bare Co(0001), surface Co atom (bonded to 9 Co, and to W of the adsorbate; level with the adsorbate-free surface's top heavy atom) beside the adsorbed product of the step WF5* → WF4* + F* (earlier: WF6 dissociates at its bond to F), coverage 1.19 per nm²; RPBE ΔSCF on r2SCAN+rVV10 geometries (remark: its lab check passed, but had no case like this; the product may have lower forms; about the mean of a spin-split line); core-level Co 2p3/2 binding-energy shift (relative to the substrate's own line) 0.43 eV